First-principles data

At the MACE-MPA-0 (machine-learned potential) level, Mn3FeGe4 [R3] (at 4 GPa) shows a V/N of 12.9 Å³/atom.